Formula & Case & Theory & Remark & log10 θ_mol,eq (fractional, non-reactive) at 250 °C \\
\hline
amorphous SiO2 with 4.1 OH per nm² & (cyclopentadienyl)trimethoxohafnium adsorbed on a full inhibitor layer of acetic acid (bound by AcOH + OH* → C2H3O2* + H2O; 3.4 per nm²), 1.45 nm² cell, gas at 10 Pa & transition-state theory on ωB97M-V//r²SCAN+rVV10 & not checked against measurements; one patch of a glass that a learned potential made; the slab has a lower form; with estimated vibrations & -10.8 \\